Calculated properties

formula & space group & system & functional & vacuum work function [eV] \\
\hline
Y4C4Te (001) surface & P-1 & - & r²SCAN+rVV10 & 4.0 \\
ScReC2 (scandium rhenium carbide) & P63/mmc & (10-13) slab & r²SCAN & 3.4 \\
CuH2S4 (001) surface & C2/m & - & r²SCAN+rVV10 & 4.6 \\
Y4Hf4N9 (yttrium hafnium nitride) & Immm & (011) slab & r²SCAN & 2.8 \\
LaCuAs2 (lanthanum copper arsenide) & P4/nmm & (111) slab & r²SCAN+rVV10 & 3.9 \\
Cu2Te3 (copper telluride) & C2/m & (20-1) slab & r²SCAN+rVV10 & 4.8 \\
ZrBeSi (zirconium beryllium silicide) & P63/mmc & (11-24) slab & r²SCAN & 4.2 \\
YNbRu2 & Fm-3m & (210) surface & r²SCAN & 3.4 \\
Hf-Ti-W-Ga compound HfTiWGa4 & I-4m2 & (112) slab & r²SCAN & 4.4 \\
SrCaN (strontium calcium nitride) & C2/m & (100) slab & r²SCAN+rVV10 & 3.5 \\
Zr-Zn compound ZrZn3 & P63/mmc & (0001) slab & r²SCAN & 3.8 \\
Ca5Ag2Sb (calcium silver antimonide) & I4/mcm & (001) slab & r²SCAN+rVV10 & 3.5 \\
Ti-Ta-Ru compound Ti6TaRu7 & R-3 & (10-11) slab & r²SCAN & 3.8 \\
Y-Hf compound Y2Hf3 & Cmcm & (100) slab & r²SCAN & 2.7 \\
MgRe2N4 (magnesium rhenium nitride) & P-3m1 & (0001) slab & r²SCAN & 7.3 \\
TaGa3 & I4/mmm & (110) surface & r²SCAN & 4.0 \\
Sc2Zr7N10 (scandium zirconium nitride) & P63/mmc & (0001) slab & r²SCAN & 5.7 \\
Sc-Mo-Al compound Sc2MoAl3 & R-3m & (20-25) slab & r²SCAN & 3.6 \\
TbY3Au2As4 (terbium yttrium gold arsenide) & P63/mmc & (10-10) slab & r²SCAN & 4.3 \\
Hf16AgC12S8 & P2/m & (001) surface & r²SCAN & 6.5 \\
TaNb2Re3 & Cmmm & (511) surface & r²SCAN & 4.3 \\
Pd-Cu-Ag compound Pd2CuAg & P4/mmm & (102) slab & r²SCAN+rVV10 & 4.9 \\
Pt6CuTe (platinum copper telluride) & Fm-3m & (211) slab & r²SCAN+rVV10 & 4.9 \\
ThRuAlH2 & P63/mmc & (10-12) surface & r²SCAN & 3.8 \\